DFT results

Within r2SCAN, BaHf₂O₅ [C2/m, #12] is found to have a constant-volume specific heat capacity at 298 K of 0.279 kJ/(kg K).
Ga₂CrMoO₆ [C2/c, #15] was studied in r²SCAN+U, where its constant-volume specific heat capacity at 298 K equals 0.474 kJ/(kg K).